At the r2SCAN ΔSCF on r2SCAN+rVV10 geometries level, an N atom (in C2H6N; bonded to 2 C, and to 2 Ru of the surface) of reacted Ta(NMe2)5 (split into C8H24N4Ta (on Ru) and C2H6N (on Ru)) on bare Ru(0001) slab (adsorption density 0.99 nm⁻²) (remark: not checked against measurements; other products may be lower) shows a core-level N 1s binding-energy shift (relative to N bonded to 2 C and Ta in gaseous Ta(NMe2)5, a mean over 5 such atoms, after adding the adsorbate-free surface's work function) of 0.68 eV, an initial-state part of the N 1s shift (relative to N bonded to 2 C and Ta in gaseous Ta(NMe2)5, a mean over 5 such atoms, after adding the adsorbate-free surface's work function) of 3.11 eV and a final-state (screening) part of the N 1s shift (relative to N bonded to 2 C and Ta in gaseous Ta(NMe2)5, a mean over 5 such atoms, after adding the adsorbate-free surface's work function) of -2.43 eV.
At the r2SCAN ΔSCF on HSE06 geometries level, an N atom (bonded to 3 Si at 1.70 to 1.77 Å; 5.2 Å from the defect's centre; 4.0 Å into the amorphous Si3N4 from the interface at the metal face (0001) of Al0.25Ga0.75N) at an N vacancy (charge -1; 1.2 Å into the amorphous Si3N4 from the interface at the metal face (0001) of Al0.25Ga0.75N) in a stack of Si3N4/Al0.25Ga0.75N stack with interfaces on the polar Al0.25Ga0.75N faces (remark: atoms' shifts narrowly missed their lab check; one small model of the interface) shows a N 1s core-level shift (CLS) referenced to the same atom in the defect-free cell of -0.31 eV.
According to r2SCAN ΔSCF on r2SCAN+rVV10 geometries, an N atom (bonded to 2 C and Hf; one of 2 alike) of intact adsorbed Hf(NEtMe)4 on pristine bixbyite-type In2O3(111) (adsorption density 0.56 nm⁻²) (remark: not checked against measurements) has a ΔBE(N 1s) relative to N bonded to 2 C and 1 Hf in Hf(NEtMe)4(g) of -0.03 eV, a N 1s BE shift due to initial-state effects, relative to N coordinated by 2 C and Hf in gas-phase TEMAH of 0.86 eV and a N 1s BE shift due to core-hole screening, relative to N coordinated by 2 C and Hf in gas-phase TEMAH of -0.89 eV.
At the RPBE ΔSCF on r2SCAN+rVV10 geometries level, an N atom (bonded to O, and to Ta of the surface) of intact adsorbed NO on bare cubic TaN(100), distorted (coverage 0.65 per nm²) (remark: not checked against measurements; the thin slab distorts; the surface is metastable, as it has a lower form; the slab is probably too thin, so it may be 0.4 eV off; a bond of the surface opens) shows a shift in N 1s core ionisation energy (binding energy plus adsorbate-free surface work function) relative to nitrogen attached to 3 H in NH3 gas of -4.74 eV.
According to r2SCAN ΔSCF on r2SCAN+rVV10 geometries, an N atom (in C2H6N; bonded to 2 C, and to Si of the surface) of reacted Ta(NMe2)5 (split into C8H24FN4Ta (with F from the slab, with no bond to the surface) and C2H6N (on Si)) on Si(100)-(2×1), with one F on each dimer atom (coverage 0.85 per nm²) (remark: not checked against measurements; other products may be lower) has a ΔBE(N 1s) referenced to N with 2 C neighbors and one Ta neighbor in gaseous Ta(NMe2)5, 5-atom average of 1.14 eV, an initial-state N 1s chemical shift relative to N bonded to 2 C and Ta in gaseous PDMAT, averaged over 5 such sites of 2.31 eV and a final-state effect in the N 1s core-level binding energy shift with respect to N coordinated to 2 C and Ta in gas-phase PDMAT, averaged over 5 such atoms of -1.17 eV.
At the RPBE ΔSCF on r2SCAN+rVV10 geometries level, an N atom (in C6H18N3Ti; bonded to 2 C and Ti; one of 2 alike) of the adsorbed product of the step Ti(NMe2)4 → Ti(NMe2)3* + NMe2* on bare Co(0001) slab (adsorption density 1.19 nm⁻²) (remark: not checked against measurements; the product may have lower forms; the hole is probably overscreened in this small cell) shows a N 1s BE shift vs. N bonded to 2 C and Ti in Ti(NMe2)4(g) (adsorbate-free surface WF added) of -0.14 eV.
According to HSE06 ΔSCF on r2SCAN geometries, nitrogen substituting for oxygen paired with hafnium substituting for aluminum in alpha-alumina (charge 0, atom: N with 3 Al at 1.84 to 1.94 Å and 1 Hf at 2.01 Å, part of the defect) (remark: such values missed their lab check) has a N 1s binding energy minus that of nitrogen substituting for oxygen in charge state -1 of 0.95 eV.
At the PBEsol ΔSCF on r2SCAN+rVV10 geometries level, an N atom (bonded to 2 H and C, and to Ir of the surface) of intact adsorbed MeNH2 on bare Ir(111) (coverage 0.98 per nm²) (remark: not checked against measurements) shows a core-level N 1s binding-energy shift (relative to N bonded to 2 H and C in gaseous MeNH2, after adding the adsorbate-free surface's work function) of 0.45 eV.
At the r2SCAN ΔSCF on r2SCAN+rVV10 geometries level, an N atom (in C6H16NSi; bonded to 2 C and Si, and to Al of the surface) of reacted SiH3(NiPr2) (split into C6H16NSi (on Al and N) and H (on Al)) on bare AlN(10-10) (coverage 1.08 per nm²) (remark: not checked against measurements; other products may be lower) shows a N 1s core-electron binding energy shift (ΔCEBE) relative to N attached to 2 C and Si in an isolated SiH3(NiPr2) molecule of 0.97 eV, an initial-state contribution to the N 1s core-level shift relative to N bonded to 2 C and Si in gaseous SiH3(NiPr2) of 2.47 eV and a final-state (screening) contribution to the N 1s core-level shift relative to N bonded to 2 C and Si in gaseous SiH3(NiPr2) of -1.50 eV.
According to HSE06 ΔSCF on r2SCAN+rVV10 geometries, an N atom (in C5H15N2Sn; bonded to 2 C and Sn, and to Zn of the surface) of the adsorbed product of the step O-H* + SnMe(NMe2)3 → O-SnMe(NMe2)2* + HNMe2 on hydroxylated (0001) slab of wurtzite ZnO (bridging OH: 5.6 nm⁻²) (adsorption density 0.92 nm⁻²) (remark: not checked against measurements; the slab has an unscreened polarization field; the product may have lower forms) has a core-level N 1s binding-energy shift (relative to N bonded to 2 C and Sn in gaseous SnMe(NMe2)3) of -1.82 eV.
At the PBEsol ΔSCF on r2SCAN+rVV10 geometries level, an N atom (in C9H24N3Zr; bonded to 2 C and Zr; one of 2 alike) of reacted Zr(NEtMe)4 (split into C9H24N3Zr (on Mo and O) and C3H8N (on Mo)) on Mo(110)-(2×1) with 0.5 ML of O in threefold hollow sites (adsorption density 0.55 nm⁻²) (remark: not checked against measurements; other products may be lower) shows a core-level N 1s binding-energy shift (relative to N bonded to 2 C and Zr in gaseous Zr(NEtMe)4, after adding the adsorbate-free surface's work function) of 0.07 eV.
According to HSE06 ΔSCF on r2SCAN+rVV10 geometries, an N atom (bonded to 2 C and Zr; one of 2 alike) of intact adsorbed Zr(NMe2)4 on bare Ge(100), with buckled dimers (p(2×2)) (coverage 0.78 per nm²) (remark: not checked against measurements) has a N 1s core-level shift relative to N bonded to 2 C and Zr in gas-phase Zr(NMe2)4 of 0.06 eV.
According to HSE06 ΔSCF, an N atom (bonded to 3 Si at 1.66 to 1.73 Å; 2.3 Å from the defect's centre; 3.9 Å into the amorphous Si3N4 from the interface at the N face (000-1) of GaN) at an N vacancy (charge -1; 4.0 Å into the amorphous Si3N4 from the interface at the N face (000-1) of GaN) in a stack of Si3N4/GaN stack with interfaces on the polar GaN faces (remark: atoms' shifts narrowly missed their lab check; one small model of the interface; a bond of the stack has broken; includes this model's interface dipole) has a N 1s core-level shift relative to the mean binding energy inside defect-free GaN of -0.79 eV.
At the HSE06 ΔSCF level, an N atom (bonded to 1 H at 1.02 Å and 3 Si at 1.87 to 1.94 Å; bonded to the added H; 1.0 Å into the 4H-SiC from the interface at the C face (000-1) of 4H-SiC) at interstitial H (charge +1; at the interface at the C face (000-1) of 4H-SiC) in a stack of nitrided SiO2 on the 4H-SiC{0001} faces (remark: atoms' shifts narrowly missed their lab check; one small model of the interface) shows a N 1s core-level shift (CLS) referenced to the same atom in the defect-free cell of 2.57 eV.
At the r2SCAN ΔSCF on r2SCAN+rVV10 geometries level, an N atom (in C8H23HfN4; bonded to 2 C and Hf, and to C of the surface) of reacted Hf(NMe2)4 (split into C8H23HfN4 (on C) and H (on C)) on bare diamond(100), with symmetric dimers (2×1) (coverage 0.99 per nm²) (remark: not checked against measurements; other products may be lower) shows a N 1s ΔBE (ref.: N bound to 2 C and 1 Hf in gaseous Hf[N(CH3)2]4) of 1.88 eV, a ΔBE_initial(N 1s) relative to N bound to 2 C and Hf in gas-phase TDMAHf of 3.12 eV and a ΔBE_final-state(N 1s) vs. N bonded to 2 C and Hf in Hf(NMe2)4(g) of -1.24 eV.
At the CCSD(T) with a fixed core hole on r2SCAN+rVV10 geometries level, an N atom (bonded to 2 H and N) of gaseous 1,1-dimethylhydrazine (Me2NNH2) (free molecule) shows a N 1s core-level shift with respect to N bound to 3 H atoms in gaseous NH3 of 0.11 eV.